| Compound | Case | Theory | Remark | Bader atomic charge of the Ru atom taking part in the reaction, at the transition state [e] | Bader atomic charge of the C atom taking part in the reaction, at the transition state [e] | Bader atomic charge of the H atom taking part in the reaction, at the transition state [e] |
|---|---|---|---|---|---|---|
| bare ruthenium(0001) | reaction Ru(EtCp)2 → C14H17Ru* + H* (by C-H scission; Ru(EtCp)2 = bis(ethylcyclopentadienyl)ruthenium) at a full inhibitor layer of butyl(dimethylamino)dimethylsilane (bound by SiMe2(nBu)(NMe2) → SiC8H20N* + ½ H2; 1.9 per nm²), simulation cell cross-section 1.57 nm² | r²SCAN+rVV10 | an unconfirmed saddle; the inhibitors move aside, over an unknown barrier | 0.12 | -0.23 | -0.04 |